DFT results

compound; space group; theory; remark; mixing energy relative to Si and Ge in the P63/mmc structure [meV/atom]
ordered Si0.75Ge0.25; P3m1, no. 156; DFT-HSE06; doubtful: it includes the strain energy of another functional's geometry; 12.57